DFT results

crystal, symmetry, theory, absolute value of the nuclear quadrupole coupling constant of lanthanum [MHz], highest La NQR frequency [MHz], electric field gradient Vzz at Pt [×10²¹ V/m²], Pt quadrupolar asymmetry parameter ηQ
Ca2La2Pt2Rh, "C2/m, #12", r2SCAN, 20.6, 4.42, -13.4, 0.32